DFT results

crystal & symmetry & system & theory & near-Fermi-level density of states (DOS, window half-width ≈ 0.4 eV) [states/eV per atom] \\
\hline
SrCa2MgAu4 & R-3m, no. 166 & silver substituting for magnesium (AgMg), 1 in 4 & HSE06 & 0.411 \\